According to DFT (PBEsol), Cu2Cd2N (P4/mmm, no. 123) (at 3 GPa) has a density of states within about 0.2 eV of the Fermi energy of 0.355 states/eV per atom.
At the AM05 level, ordered PdNiSi0.5Ge1.5 (Pm, no. 6) (+3% [100] uniaxial strain, lateral dimensions fixed) shows a density of states within about 0.2 eV of the Fermi energy of 0.365 states/eV per atom.
According to vdW-DF-cx, TiCoIrAl (P4mm) (on the lattice of TiCoNiAl) has a density of states within about 0.2 eV of the Fermi energy of 0.595 states/eV per atom and an average Fermi velocity of 2.673 10⁵ m/s.
At the DFT (PBE) level, TiNbRu4IrAl3 (Amm2) shows a density of states within about 0.2 eV of the Fermi energy of 0.387 states/eV per atom.
According to DFT (PBEsol), hexagonal palladium silicide (ε_[1-100] = -2.4%, uniaxial) has a density of states within about 0.2 eV of the Fermi energy of 0.210 states/eV per atom, a strain-induced change in total energy of 2.746 meV/atom and an axial stress under uniaxial loading (tensile positive) of -2.609 GPa.
According to DFT (LDA), Ag6InSn (Pmm2, no. 25) ((100) in-plane biaxial strain of +1.5%) has a density of states within about 0.2 eV of the Fermi energy of 0.311 states/eV per atom, a strain-induced change in total energy of 3.841 meV/atom and a ⟨σ∥⟩ (tension positive) of 2.171 GPa.
At the DFT (LDA) level, Ti4VCrC4 (C2/m, no. 12) ((001) in-plane biaxial strain of -1.2%) shows a density of states within about 0.2 eV of the Fermi energy of 0.530 states/eV per atom, a strain-induced change in total energy of 4.568 meV/atom and a ⟨σ∥⟩ (tension positive) of -6.043 GPa.
At the rSCAN level, Zr4CN3 (Pm-3m) (-3% biaxial strain in the (001) plane) shows a density of states within about 0.2 eV of the Fermi energy of 0.262 states/eV per atom.
According to DFT (LDA), Cu3PAs (Pmm2, no. 25) has a density of states within about 0.2 eV of the Fermi energy of 0.485 states/eV per atom.
At the DFT (LDA) level, a two-dimensional crystal of niobium diselenide (biaxially strained in plane by +1.5%) shows a density of states within about 0.2 eV of the Fermi energy of 0.887 states/eV per atom, a strain-induced change in total energy of 5.771 meV/atom and a mean in-plane stress (σxx + σyy)/2 (negative in compression) of 1.888 N/m.
According to revTPSS, TaNbS3Se (P3m1) (+1.6% biaxial strain in the (0001) plane, other dimensions held) has a density of states within about 0.2 eV of the Fermi energy of 0.842 states/eV per atom.
At the DFT (PBEsol) level, AgAu4Al (P-6m2, no. 187) shows a density of states within about 0.2 eV of the Fermi energy of 0.283 states/eV per atom.